Simulation summary

[HSE06 on r2SCAN geometries] am-InGaZnO₄, O atom (bonded to 1 In, 2 Ga and 1 Zn; 3.26 Å from the defect) at an O vacancy holding one H (charge +1; as H on metal; the missing O was bonded to 1 In, 1 Ga and 1 Zn; nearest metals Ga at 2.0 Å, In at 2.3 Å, Zn at 2.5 Å, Ga at 2.8 Å and Ga at 3.2 Å) (remark: such values missed their lab check; a learned potential made the glass; the sign means little, as η is near 1): nuclear quadrupole coupling constant C_Q of ¹⁷O = 1.44 MHz